## threefold vacancy beside two Sn in polar HfO2 at Δμ(O) = −4.5 eV
VASP (PBEsol, Makov-Payne) results
depth of the first electron: 2.64 eV
optical depth of the first electron: 3.83 eV
binding energy: 0.423 eV